Computed values

At the r²SCAN level, Ge substituting for Al (site 2 of 3) in InAl3P3As (P1) (1 in 12) shows a cell length a of 3.987 Å, a unit-cell edge length b of 6.929 Å, a c-axis length of 6.881 Å, a ⟨d_NN⟩ (dopant site, 4-fold coordination) of 2.474 Å and a relative change in volume per atom of 0.486 %.